triclinic IrCoSc8 (space group P-1, no. 2)
functional: BLYP
remark: doubtful: it includes the strain energy of another functional's geometry
formation energy: -0.37 eV per atom

Hf4TeSe3 (space group C2)
functional: DFT (r2SCAN)
density: 10.95 g/cm³
mean distance to the nearest neighbour: 2.730 Å
lattice constant a: 5.112 Å
lattice constant b: 12.52 Å
lattice constant c: 5.111 Å
β of the conventional cell: 90.26 °

tetragonal Al2Ru (space group I4/mmm, no. 139)
functional: DFT (r2SCAN)
formation energy: -0.76 eV per atom

SrIrZn2 (space group R3m)
functional: vdW-DF
resistivity times mean free path, ρλ (in the basal plane): 15.23 10⁻¹⁶ Ω m²
resistivity times mean free path, ρλ (along c): 29.83 10⁻¹⁶ Ω m²